First-principles data

According to DFT-r2SCAN, tetragonal BaGa3Zn (I4mm) has an electrons per atom (filled shells, Ba 5p) of 5.9, a band centre from the Fermi level (filled shells, Ba 5p) of -13.38 eV, an electrons per atom (filled shells, Zn 3d) of 9.9, a band centre from the Fermi level (filled shells, Zn 3d) of -7.41 eV, an electrons per atom (filled shells, Ga 4s) of 1.3 and a band centre from the Fermi level (filled shells, Ga 4s) of -5.93 eV.
According to r2SCAN+rVV10, monoclinic Cl6Cs2Cu2Sr (C2/m) has an energy above hull of 48 meV/atom, a cohesive energy of 3.65 eV/atom and a density of 3.51 g/cm³.
According to r2SCAN+U, ScVO3 (Pnma) has a mean electron effective mass of 5.70 electron masses.
According to DFT-r2SCAN, tetragonal AuCa2Zn7 (P-4m2) has a mean Bader charge (Ca) of 1.41 e, a mean Bader charge (Au) of -1.01 e and a mean Bader charge (Zn) of -0.26 e.